compound; case; functional; remark; energy of the quartet relative to the doublet [kJ/mol]
gaseous CoHCl3; -; r2SCAN-D4//ωB97X-D3(BJ); "spin-contaminated; a species has a lower, rearranged form"; 75.2
gaseous Co(MeCp)2; -; ωB97M(2)//PBE0-D3(BJ); a ground state's spin is unsure; 146.2
gaseous ZrEt; -; PBE0-D3(BJ); a ground state's spin is unsure; -11.0
gaseous Ru(mmp)3; mmp: 1-methoxy-2-methyl-2-propoxo; r2SCAN-D4//PBE0-D3(BJ); -; 30.1